First-principles data

| compound | space group | theory | E$_f$ [eV per atom] |
|---|---|---|---|
| triclinic Nb$_2$TiSnS$_8$ | P$\bar{1}$ | HSE06+D3(BJ) | -1.07 |
| PtNiSi | P3m1 | N12 | -0.66 |